Computed values

formula, symmetry, method, softest optical mode frequency at q = 0 (negative if unstable) [cm⁻¹]
mercury zinc sulfide Hg2ZnS3, "P3m1, #156", SevenNet-0 (machine-learned potential), 24.30
α-Ti, P63/mmc, r2SCAN, 148.0